Calculated properties

When gaseous YCl2(PH3) (name: dichloro(phosphine)yttrium) is calculated with ωB97M-V//ωB97X-D3(BJ) (remark: not checked against measurements), the adiabatic ionization energy (AIE) is 5.55 eV.